Computed values

| compound | theory | remark | result |
|---|---|---|---|
| trigonal La2O3 (0001)/cubic AlP (110) junction, fit 3 | r2SCAN+rVV10 | - | work of interfacial separation 1.42 J/m²; minimum distance across the interface d_min 1.76 Å; interface dipole potential -1.53 eV |
| hexagonal NbSe2 (0001)/hexagonal Nb2AlC (10-10) junction, fit 3 | r2SCAN+rVV10 | - | work of interfacial separation 1.38 J/m²; minimum distance across the interface d_min 2.59 Å; work function difference (film minus the substrate) 1.68 eV |
| Im-3m Nb(100) on Pbcn BiVO4(010) | r2SCAN+rVV10 | this method failed a lab check: work of separation | work of interfacial separation 2.73 J/m² |
| cubic TmAu (110)/hexagonal Hf (10-10) junction, fit 4 | r2SCAN+rVV10 | - | work of interfacial separation 2.94 J/m²; minimum distance across the interface d_min 2.70 Å; work function difference (film minus the substrate) -0.361 eV |
| cubic BaMoO3 (110)/hexagonal PtSn (10-10) junction | r2SCAN+rVV10 | - | work of interfacial separation 1.30 J/m²; minimum distance across the interface d_min 2.88 Å; work function difference (film minus the substrate) -0.951 eV |
| Fm-3m PbS(111) on R3m InSe(0001) | r2SCAN+rVV10 | - | work of interfacial separation 0.248 J/m²; minimum distance across the interface d_min 3.58 Å; interface dipole potential -0.384 eV |
| t-ZrO2 (001)/tetragonal Ba2HfS4 (001) junction | r2SCAN+rVV10 | - | work of interfacial separation 0.824 J/m²; minimum distance across the interface d_min 2.71 Å; interface dipole potential 1.80 eV |
| tetragonal TiAl (110)/hexagonal SrAs (10-10) junction | r2SCAN+rVV10 | this method failed a lab check: work of separation | work of interfacial separation 1.59 J/m² |
| rhombohedral NiS (11-20)/cubic Ir (111) junction | r2SCAN+rVV10 | - | work of interfacial separation 2.50 J/m²; minimum distance across the interface d_min 2.24 Å; work function difference (film minus the substrate) -0.283 eV |
| cubic Fe (110)/fcc Cu (110) junction, fit 4 | r2SCAN+rVV10 | - | work of interfacial separation 3.50 J/m²; minimum distance across the interface d_min 2.31 Å; work function difference (film minus the substrate) 0.290 eV |
| Pa-3 RuSe2(100) on Pm-3m SrTiO3(100) | r2SCAN+rVV10 | - | work of interfacial separation 0.621 J/m²; minimum distance across the interface d_min 2.21 Å; interface dipole potential 0.352 eV |
| orthorhombic V3B4 (112)/hexagonal CaAgAs (10-10) junction | r2SCAN+rVV10 | this method failed a lab check: work of separation | work of interfacial separation 2.56 J/m² |